[r²SCAN] BaGeSb (P-6m2, hexagonal), on the lattice of BaGeAs: DOS within ~0.2 eV of EF = 0.447 states/eV per atom, isotropically averaged Drude plasma energy = 5.033 eV, Drude plasma frequency for light polarized in the basal plane = 5.687 eV, Drude ħω_p (c-axis component) = 3.364 eV, ⟨ρλ⟩ (orientational average) = 17.22 10⁻¹⁶ Ω m², basal-plane resistivity scaling figure of merit (ρ0λ) = 14.02 10⁻¹⁶ Ω m²